First-principles data

Formula & System & Method & Remark & net charge on P from ground-state IAO population analysis [e] \\
\hline
Al$_{2}$O$_{3}$ on the In-terminated (001) face of InP & added P atom (bonded to 2 O at 1.54 to 1.70 Å and 1 P at 2.36 Å; 0.4 Å into the InP from the interface) at P on In's site (charge 0; 0.4 Å into the InP from the interface) in a stack & hybrid DFT (HSE06) & one small model of the interface; this charge may be bound only by the small cell & 1.07 \\